| Crystal | Symmetry | System | Method | Remark | dNN(Ge–Se) at q = +4 [Å] | Ge displacement from the ideal lattice site, charge state +4 [Å] | dNN(Ge–Pb) at q = -2 [Å] | Ge displacement from the ideal lattice site, charge state -2 [Å] |
|---|---|---|---|---|---|---|---|---|
| rock-salt PbSe | Fm-3m | substitutional germanium on the selenium site (GeSe) | DD-RSH-CAM | this charge state isn't settled | 2.52 | 2.39 | 2.90 | 0.00 |